r²SCAN run on Hf impurity at the coincidence interface of (111)-oriented Cu and (0001)-oriented Ru, substituting for Cu 3.2 Å from the interface plane, one solute atom per 0.72 nm², matched at 13:12 surface cells, rotated by 16.1°, Ru strained by -2.7% and -2.7% (remark: not checked against measurements; an idealized interface, with no sites tried inside the Ru) finished: solute binding energy relative to a substitutional site in bulk Cu, negative if bound = -0.21 eV
HSE06 run on elemental silicon, gallium–vacancy pair (Ga_Si–v_Si), charge 0, spin 1/2, about Cs symmetry, nucleus: Si with 4 Si at 2.36 Å, 5.92 Å from the atom with the most spin finished: net spin within the atom's Voronoi cell = 0.013 electrons, net s-electron spin within the atom's projector augmented-wave sphere = 0.001 electrons, p-orbital spin population in the atom's PAW sphere = 0.004 electrons
PBE0-D3(BJ) on r²SCAN+rVV10 geometries run on vitreous SiO2, one HF molecule, at one cell's lowest site, centred 2.78 Å from the nearest atom of the undisturbed glass, closest contact H to O 1.78 Å (remark: not checked against measurements; a learned potential made the glass) finished: insertion energy (from the gas phase, negative when bound) = -0.42 eV
HSE06 on r²SCAN+rVV10 geometries run on freestanding (001)-oriented HfO2 thin film 6 cation layers thick, cut from the ferroelectric orthorhombic Pca2_1 phase, polar axis c, with 1 × (O replaced by NH) on each face per 26 Å² cell, faces named by its polarization as cut (remark: not checked against measurements; the film left that phase as it relaxed, and what it became depends on the search; sensitive to the arrangement of H) finished: vacuum level offset ΔE_vac (positive polar face minus negative polar face) = 0.00 eV